{"compound": "InNi2Sb", "space_group": "Fm-3m", "system": "at 8 GPa", "method": "GGA-PBEsol", "lattice constant a [Å]": 6.186, "density [g/cm³]": 9.933, "mean distance to the nearest neighbour [Å]": 2.678, "shortest distance from In to its first shell of neighbours [Å]": 2.679, "longest distance from In to its first shell of neighbours [Å]": 2.679, "change in volume [%]": -5.457}
{"compound": "AlO3Y", "space_group": "R-3c", "system": "ε_biax = -1% in the (0001) plane", "method": "GGA-PBE", "lattice constant a [Å]": 5.246, "lattice constant c [Å]": 12.80, "density [g/cm³]": 5.352, "mean distance to the nearest neighbour [Å]": 1.961, "shortest distance from Y to its first shell of neighbours [Å]": 2.233, "longest distance from Y to its first shell of neighbours [Å]": 2.233, "experiment": "unstrained AlO3Y (perovskite, Pnma): density 5.35 g/cm³ (from unit-cell volume)"}
{"compound": "cubic Br6K2Sn", "method": "r²SCAN", "lattice constant a [Å]": 10.63, "density [g/cm³]": 3.734, "mean distance to the nearest neighbour [Å]": 2.870, "shortest distance from Br to its first shell of neighbours [Å]": 2.616, "longest distance from Br to its first shell of neighbours [Å]": 2.616, "experiment": "a = 10.48 Å (K2PtCl6 type); Br6K2Sn (phase not stated): density 3.783 g/cm³"}
{"compound": "HfNi2Si2", "space_group": "I4/mmm", "method": "GGA-PBE", "lattice constant a [Å]": 3.752, "lattice constant c [Å]": 9.689, "density [g/cm³]": 8.570, "mean distance to the nearest neighbour [Å]": 2.391, "shortest distance from Si to its first shell of neighbours [Å]": 2.266, "longest distance from Si to its first shell of neighbours [Å]": 2.305}